Calculated properties

[rev-vdW-DF2] bare Ir(111) surface, ordered monolayer of the amine C18H39N (R-NH2 → RNH2*, R = octadecyl), 4.49 molecules/nm², 2 per cell: number of gauche bonds in the tails = 0 per cell, mean number of bonds to the surface = 1 per molecule, mean bond length from the molecule's N to the surface's Ir = 2.20 Å